First-principles data

With r2SCAN molecular dynamics, we obtain for the recoil ejection of H from the surface of amorphous SiO2 with 2.1 OSiMe3 and 2.1 OH per nm² (individual trajectory of hydrogen recoiling perpendicularly outward from the very top of the slab, initial kinetic energy 4.964 eV, 1 H–C bond to the surface, 0 K, 1.45 nm² cell) (remark: a learned potential made the glass) a displacement of H along the outward surface normal after 1.86 fs of 0.53 angstrom, a displacement of H along the outward surface normal after 4.44 fs of 1.04 angstrom, a displacement of H along the outward surface normal after 8.74 fs of 1.51 angstrom, a displacement of H along the outward surface normal after 20 fs of 2.02 angstrom and a displacement of H along the outward surface normal after 42.08 fs of 2.53 angstrom.